When Y₂Co₂GeC [Immm] is calculated with r2SCAN, the E_form is -0.48 eV per atom. We ran r2SCAN on Ti₃IrN [Imma] and found that its E_form is -1.31 eV per atom. When Fe₆CoRh [P4/mmm] is calculated with r2SCAN, the E_form is -0.12 eV per atom. When CaAg2GeF8 [P2/m] is calculated with r2SCAN, the E_form is -2.52 eV per atom. When Tl3Sr2PaTe6 [C2/m] is calculated with r2SCAN+rVV10, the E_form is -1.11 eV per atom. We ran r2SCAN on Cs₂NaIrF₆ [Fm3̄m] and found that its E_form is -2.54 eV per atom. When MnCl₂·4H₂O [P2₁/c] is calculated with r2SCAN+U+rVV10, the E_form is -1.22 eV per atom. In the lab, it shows a formation enthalpy of -1687.4 kJ/mol for MnCl2(H2O)4 (298 K). We ran r2SCAN on RbHSeO₄ [P2₁2₁2₁] and found that its E_form is -1.19 eV per atom.